aluminum nitride in No. 186, ordered alloy with B substituting for 1 of 6 Al atoms, wurtzite-type, uncharged Al5BN6 cell in space group P31m, under pure shear stress along [-12-10] on (10-10), remaining stresses relaxed / r²SCAN (remark: not checked against measurements; earlier instabilities weren't tested) / solute-induced relative change in the ideal shear strength (ISS) of the host: 3.1 %